Simulation summary

When a (11-20)-oriented surface of indium tin antimonide InSnSb [P63mc] (6.4 Å film) is calculated with DFT (r2SCAN), the specific surface energy is 0.29 J m-2.
When a neutral La-on-Sr antisite defect in strontium lanthanum indium nitride SrLa2InN [P4/mmm] (30-atom cell, from the pure elements) is calculated with DFT (PBEsol), the formation energy E_f is -0.57 eV.
We ran DFT (r2SCAN) on Ni substituting for Al in AuAl [I4/mcm] (1 in 16) and found that its ΔE_sub is 1.40 eV.
We ran DFT (r2SCAN) on a vanadium-on-Hg substitution in copper mercury tin telluride Cu2HgSnTe4 [I-42m] (1 in 4) and found that its unit-cell edge length a is 6.250 angstrom, its c-axis lattice parameter is 12.32 angstrom, its mean dopant-site bond length (CN = 4) is 2.693 angstrom and its change in average atomic volume is -0.667 %.
We ran r²SCAN-L on Cd3BeTe2Se2 [Cmm2] and found that its formation enthalpy is -0.58 eV atom⁻¹.
We ran DFT (r2SCAN) on a neutral vacancy on the Cu sublattice (16-fold site) in intermetallic LaCu5 [F-43m] (24-atom cell, La-rich) and found that its formation energy E_f is 0.65 eV.
We ran MS1 on a La-on-Ba substitution (11-fold site) in intermetallic Ba2SrIn [P1] (1 in 16) and found that its mean density of states in a window of roughly ±0.4 eV centred on E_F is 1.241 states/eV per atom.
We ran DFT (r2SCAN) on LaSnO [P4/nmm] and found that its mean density of states in a window of roughly ±0.4 eV centred on E_F is 0.229 states/eV per atom.
When a Bi-on-Sb substitution (site 1 of 3) in SbTe [P-3m1] (1 in 24) is calculated with r²SCAN+D3(BJ), the unit-cell edge length a is 4.301 angstrom, the c-axis lattice parameter is 24.27 angstrom, the mean dopant-site bond length (CN = 6) is 3.135 angstrom and the change in average atomic volume is 0.370 %.
We ran DFT (LDA) on a Cl-on-S substitution (site 5 of 5) in Zn5HgS5Se [P3m1] (1 in 20) and found that its computed largest gap near E_F is 0.465 eV and its computed highest occupied to lowest unoccupied eigenvalue gap is 0.000 eV.
We ran DFT (r2SCAN) on a (100) film of Zr4PtCu (about 10 Å thick, with Ti for the outermost Zr) and found that its mean density of states in a window of roughly ±0.2 eV centred on E_F is 1.231 states/eV per atom.
When intermetallic WPtNi2 [I-4m2] is calculated with DFT (PBEsol), the C13 is 230.2 GPa, the C33 is 439.5 GPa, the C44 is 150.9 GPa, the Poisson's ratio ν_H in the Hill approximation is 0.328, the polycrystalline longitudinal sound velocity is 5.234 km/s and the transverse sound velocity v_t of the polycrystalline aggregate is 2.647 km/s.
We ran DFT (PBEsol) on the calcium iridium boride Ca3Ir2B [C2/c] and found that its lowest zone-centre optic mode frequency (negative when imaginary) is 40.49 cm-1.
We ran hybrid DFT (HSE06) on a Nb-on-Fe substitution in awaruite (FeNi3) (1 in 8) and found that its mean density of states in a window of roughly ±0.4 eV centred on E_F is 0.198 states/eV per atom, its spin polarization near E_F is -0.37 %, its net spin magnetization integrated over the cell is 37.93 μB and its largest single-site spin moment (m_max) is 3.579 μB.
We ran vdW-DF on Al3In2P2As3 [C2] and found that its m_e* is 0.12 m0.
When a (110)-oriented surface of intermetallic Fe2Al [I41/amd] (6.3 Å film) is calculated with HISS, the magnetic moment per atom is 1.96 μ_B/atom.